Computed values

1. GaAl3PAs3 (space group Cm): r2SCAN atomic volume 22.2 Å^3/atom
2. Sc2RhPt (space group P4/mmm): PBEsol density of electronic states g(E) within roughly 0.2 eV on either side of the Fermi level 0.546 states/eV per atom, mean Fermi speed 5.389 10⁵ m/s, Hill-averaged shear modulus GH 39.43 GPa, polycrystalline Young's modulus (Hill) 108.9 GPa, elastic stiffness constant C11 191.2 GPa, elastic stiffness constant C12 126.6 GPa
3. MnPtBr6 (space group R-3): HISS maximum spin magnetic moment on a single atom 4.704 Bohr magnetons
4. LuNbN2 (space group P63/mmc): LDA (remark: doubtful: the gap is so narrow that the bands may be crossed or inverted) calculated Eg^dir 0.149 eV
5. L21 MnRh2Ti: HSE06 (remark: without LO-TO splitting) highest-frequency Γ mode without LO–TO splitting 251 cm-1
6. CsKSb2SSe3 (space group P1): r2SCAN distance from Cs to its farthest first-shell neighbor 3.664 Å
7. ScBi2SbS6 (space group P1): r2SCAN static dielectric constant 30.4
8. HfAuCuIn (space group F-43m): mBEEF density of electronic states g(E) within roughly 0.2 eV on either side of the Fermi level 0.316 states/eV per atom, mean Fermi speed 7.425 10⁵ m/s
9. ordered HfSe1.5Te0.5 (space group Cm), at 4 GPa: rev-vdW-DF2 density of electronic states g(E) within roughly 0.2 eV on either side of the Fermi level 0.135 states/eV per atom
10. stannite CuZn2InS4, +2.4% uniaxial strain along [110], other dimensions held: HSE06 calculated band-gap energy 1.94 eV
11. MoVTe4 (space group P-6m2): PBEsol+SOC maximum spin magnetic moment on a single atom 0.910 Bohr magnetons, magnitude of the largest atomic orbital magnetic moment 0.035 Bohr magnetons
12. ScAlRh2 (space group Immm): HSE06 calculated band-gap energy 0.00 eV